Calculated properties

Q: What does HSE12s give for Al2FeY (space group No. 63) (remark: doubtful: the cell isn't fully relaxed)?
A: The density of states within about 0.2 eV of the Fermi level is 0.449 states/eV per atom, the spin polarisation near the Fermi level is -38.03 % and the largest spin moment on one atom is 3.443 μB.

Task: estimate the r2SCAN meta-GGA result for TaNi (space group No. 129).
Answer: density of states within about 0.2 eV of the Fermi level 0.494 states/eV per atom and mean Fermi velocity 4.464 10⁵ m/s

Q: What does HSE06 hybrid DFT give for TiAg2Sb (space group P4/mmm) (on the lattice of TiCu2Sb)?
A: The density of states within about 0.2 eV of the Fermi level is 0.341 states/eV per atom and the mean Fermi velocity is 5.846 10⁵ m/s.

Task: estimate the r2SCAN meta-GGA result for Hf5C2Ge2Sn (space group R3m).
Answer: density of states within about 0.2 eV of the Fermi level 0.443 states/eV per atom